Computed values

Compound  Space group  Case  Theory  Remark  Result  lab value
K2WCl6  Fm-3m, no. 225  (001)-plane biaxial strain: -0.5%  r2SCAN meta-GGA  -  calculated energy band gap 0.0 eV  -
ordered W0.5Mo0.5O3  Cmm2, no. 35  -  DFT (PBEsol)  doubtful: it includes the strain energy of another functional's geometry  enthalpy of formation -2.1 eV per atom  -
ordered Ge0.25Si0.75O2  C2/m, no. 12  +1% (100) biaxial strain, out-of-plane dimension fixed  HSE06@PBE  -  calculated energy band gap 5.2 eV  -
CoZnSe2  Cm  -  DFT-LDA  -  magnetic moment 0.0 μB/atom  -
D022 TiAl3  -  1.5 GPa  DFT (PBE)  -  calculated energy band gap 0.0 eV  TiAl3 (phase not stated) at ambient pressure: band gap 0 eV (metallic, no gap)
hexagonal YAlO3  P63/mmc, no. 194  -  PW91  doubtful: it includes the strain energy of another functional's geometry  energy difference ΔE with respect to the Pm-3m phase -52.28 meV/atom  -
EuO  R3m, no. 160  -  HSE06 hybrid DFT  not the ground state  maximum site-projected spin moment 6.622 μ_B  EuO (rock salt, Fm-3m): ordered moment 6.9 μB (for Eu)
RbKZn2F6  Fm-3m, no. 225  -  SevenNet-l3i5 (machine-learned potential)  -  enthalpy of formation -2.6 eV per atom  -
K2Pb2PSb  P3m1, no. 156  -  PET-MAD-S 1.6 (machine-learned potential)  -  compression modulus 24 GPa  -
ScNbO4  P-4m2, no. 115  -  DFT (PBEsol)  doubtful  average electron effective mass 0.60 mₑ  -
double perovskite Cs2NaScCl6  Fm-3m, no. 225  -  vdW-DF2  -  ν_VRH 0.270; speed of sound (longitudinal, polycrystalline) 3.829 km/s; speed of sound (shear waves, polycrystal) 2.150 km/s; θ_D from elastic constants 228.6 K  -
Fe2GeS4  Fd-3m, no. 227  (001)-plane biaxial strain: +1.6%  RPBE  -  calculated energy band gap 0.0 eV  unstrained Fe2GeS4 (Pnma): band gap 1.36 eV (direct)
C11b Cr2Al  I4/mmm, no. 139  -  SevenNet-l3i5 (machine-learned potential)  without LO-TO splitting  top zone-centre optical mode 383 cm-1  -
marcasite-type FeP2  -  -  r2SCAN meta-GGA  -  speed of sound (shear waves, polycrystal) 5.725 km/s; θ_D from elastic constants 806.0 K  -
ZrNbC  P2/m, no. 10  -  DFT (PBE)  doubtful: it includes the strain energy of another functional's geometry  enthalpy of formation -0.6 eV per atom  -
AgCu3O2  R-3m, no. 166  8 GPa  DFT (PBEsol)  -  calculated energy band gap 0.7 eV  -